Simulation summary

Compound, Case, Functional, Height gained by the oxygen atom after 4.76 fs [Å], Height gained by the oxygen atom after 10.06 fs [Å], Height gained by the oxygen atom after 15.3 fs [Å], Height gained by the oxygen atom after 22.61 fs [Å], Height gained by the oxygen atom after 31.05 fs [Å], Height gained by the oxygen atom after 40.64 fs [Å]
"initially bare TiN(100), then modified (added O: 8.4 per nm²)", "recoil ejection of O from the surface, kick along the outward normal to the O atom, which has 2 O-Ti bonds to the surface and is outermost, 0.71 nm² cell at 0 K, one trajectory after a recoil of 11.04 eV", r2SCAN molecular dynamics, 0.54, 1.07, 1.51, 2.03, 2.55, 3.05